DFT results

r²SCAN run on amorphous InGaZnO₄ generated with a cooling rate of 3 K/ps, Zn atom (with a share of the trapped electrons; neighbours O at 1.95, 1.97 and 2.02 Å; nearest metal Ga at 2.54 Å; 1.49 Å from the defect) at an O vacancy (charge 0; the missing O was bonded to 1 In, 1 Ga and 2 Zn; nearest metals Ga at 1.5 Å, Zn at 1.5 Å, In at 2.2 Å, Zn at 2.5 Å and Zn at 3.6 Å) (remark: a learned potential made the glass) finished: s-electron gain inside the atomic sphere vs. the same atom with no defect = 0.05